* V3Te2Se4 (Cm), +1% uniaxial strain along [010]: TASK electronic DOS in a window of about ±0.2 eV centered on the Fermi energy 0.442 states/eV per atom
* V3Mo5 (Im-3m): r²SCAN+rVV10 enthalpy of formation -0.12 eV atom⁻¹